First-principles data

Crystal; Case; Method; Remark; Result
hydroxylated low-cristobalite SiO2(101) with 4.9 non-geminal silanols per nm²; "etch step (*O)2SiF2 + HF(g) + H2O(g) → (*O)SiF3 + *OH + H2O(g) (HF breaking the Si-O back bond, with H2O as the proton's relay; once the site has reacted with 1 HF), lateral cell area of 1.63 nm²"; r²SCAN+rVV10; -; "d(Si–F) of the new bond in the product 1.56 angstrom; d(O–H) of the new bond in the product 0.96 angstrom"
Si(100)-(2×1), with one F on each dimer atom; "etch step (*Si)2SiF2 + F2(g) → (*Si)SiF3 + *SiF (F2 breaking the Si-Si back bond; once the site has reacted with 1 F2), 1.18 nm² cell"; r²SCAN+rVV10; -; "length of the new Si-F bond in the product (shorter of two) 1.60 Å; length of the new Si-F bond in the product (longer of two) 1.65 Å"
(0001)-oriented β-Si3N4 covered by OH and NH species at respective areal densities of 6.0 and 6.0 per nm²; etch step (*N)2(*NH)SiF + HF(g) + H2O(g) → (*N)2SiF2···*NH2 + H2O(g) (HF adding across the Si-N back bond (to *NH), with H2O as the proton's relay), periodic slab with a lateral area of 1.50 nm²; r²SCAN+rVV10; the surface is metastable, as it has a lower form; "newly formed Si–F bond distance in the product state 1.66 angstrom; newly formed N–H bond distance in the product state 1.03 angstrom"